DFT results

DFT (PBEsol) predicts that CuNi3Mn2 (P4/mmm) has a density of electronic states g(E) within roughly 0.4 eV on either side of the Fermi level of 0.713 states/eV per atom, an electron spin polarization in an energy window around EF of 2.01 % and a highest spin magnetic moment among all atomic sites of 3.205 μB.